HfZrIr2As2 (space group No. 115) was studied in r2SCAN0, where its ΔH_mix relative to ZrIrAs (F-43m) and HfIrAs (F-43m) equals -0.787 meV atom⁻¹.